Computed values

At the MS1 level, B1 magnesium sulphide shows an energy relative to the zinc blende structure of 16.03 meV/atom.

According to WC, CoN [Fm-3m] (remark: doubtful: it includes the strain energy of another functional's geometry) has an energy relative to the zinc blende structure of 348.4 meV/atom.